Calculated properties

1. Pt2Ge6Ir2S7 in Cmc21: HSE06 hybrid DFT calculated E_g (direct) 1.94 eV
2. beta-PtI2: HSE06 hybrid DFT calculated bandgap energy 2.07 eV
3. Na3TeCl in Pm-3m: r²SCAN+rVV10 mass per unit volume 2.88 g/cc, formation energy with respect to competing phases 131 meV atom⁻¹, cohesive energy 2.83 eV/atom
4. Na3GaAl2F12 in P1: r2SCAN meta-GGA calculated E_g (direct) 7.13 eV
5. K2Al2Sb2O7 in P-3m1: r²SCAN with independent particles and HSE06's gap, where absorption reaches 1 per μm (remark: by direct transitions alone, 0.25 eV above the indirect gap) photon energy at α = 1 × 10⁴ cm⁻¹ 4.77 eV
6. Sb2O2BrCl in P-1: an independent-particle absorption spectrum (r²SCAN, shifted to HSE06's gap) calculated absorption onset relative to the band gap 0.01 eV
7. HgCd3P2I2 in P21: r²SCAN, at 0 K, by one route P_s 5.4 μC/cm2
8. Ac2GeI2 in R-3m: r²SCAN+D4 cell volume per atom 41.2 Å^3/atom
9. Na2SrSbH in P42/mmc: r²SCAN+rVV10, averaged at 300 K direction-averaged hole mass 0.41 m_0
10. anti-Ruddlesden-Popper Ba4Sb2O in I4/mmm: r²SCAN+rVV10, averaged at 300 K direction-averaged hole mass 0.37 m_0
11. SrHg2Cd2 in I4/mmm: r²SCAN+rVV10 net magnetization 0.00 Bohr magnetons per atom
12. Ti5Al2C2N in R-3m: r2SCAN meta-GGA mass per unit volume 4.28 g/cc, formation energy with respect to competing phases 7 meV atom⁻¹, cohesive energy 6.10 eV/atom, DOS(E_F) 0.41 per eV per atom
13. Ca2GaGeN2 in P4mm: r²SCAN+rVV10, for the best-conducting or the mean polarisation threshold energy for interband transitions to give ε″ = 1 (most conductive or averaged polarisation) 0.49 eV, lowest plasmon energy (best-conducting or mean polarization) 12.85 eV
14. ScCd7 in Cmcm: r2SCAN meta-GGA signed spin polarisation of the current (majority +, minority −) 0.0 %, ω_p,min over all directions 4.11 eV, ħω_p (largest principal component) 4.37 eV, resistivity × mean free path (ρλ) 17.9 10⁻¹⁶ Ω m², product of bulk resistivity and mean free path along the most favourable axis 17.3 10⁻¹⁶ Ω m², product of bulk resistivity and mean free path along the least favourable axis 18.2 10⁻¹⁶ Ω m²
15. ordered K0.25Na0.75S in P-3m1: r2SCAN meta-GGA cell volume per atom 24.3 Å^3/atom
16. 1T-LiTiS2: vdW-DF3-opt2 net magnetization 0.00 Bohr magnetons per atom
17. ordered Sr0.5Ca0.5I0.5Br1.5 in P21/c: r²SCAN+rVV10 total (electronic + ionic) dielectric constant 8.1
18. Cs2GeI4 in I4/mmm: r²SCAN+rVV10 calculated bandgap energy 1.04 eV
19. Ti2NbGa in Cmcm: r2SCAN meta-GGA net magnetization 0.00 Bohr magnetons per atom
20. NaAl2Se3I in Cm: r²SCAN+rVV10 net magnetization 0.00 Bohr magnetons per atom
21. LiPdBe2 in P4/mmm: r2SCAN meta-GGA calculated bandgap energy 0.00 eV
22. LiCrF6 in R-3: r²SCAN+U mass per unit volume 3.10 g/cc, formation energy with respect to competing phases -22 meV atom⁻¹
23. CoTeSeBr2 in Pm, wavelength: 1064, thickness: 10: r²SCAN+rVV10 CIE b* 14, CIELAB chroma C*_ab 15, solar absorptance of a flat surface 59 %, visible light transmittance of a film 10 nm thick 51 %, spectral width of the hyperbolic region 1.21 eV, reflectance contrast between polarisations at 1064 nm 56 points
24. KBaPd3Au in R3m: r2SCAN meta-GGA formation energy per atom -0.49 eV/atom